First-principles data

ordered Ba₀.₅Sr₀.₅O₂ in #59, (2+2) SL
functional: SevenNet-0 (machine-learned potential)
incompressibility: 68 GPa